Calculated properties

Task: estimate the DFT (PBE) result for aluminum gallium arsenide (AlGa3As4) in Pm-3m, no. 221 (remark: doubtful: it includes the strain energy of another functional's geometry).
Answer: ΔH_mix relative to AlAs (Fm-3m) and GaAs (Fm-3m) 4.659 meV atom⁻¹